DFT results

With PBEsol, we obtain for triclinic Pb2HfZrO6 (P1) a cell volume per atom of 14.2 Å^3/atom.
With N12, we obtain for trigonal InGa5As3Sb3 (P3m1) a cell volume per atom of 26.5 Å^3/atom.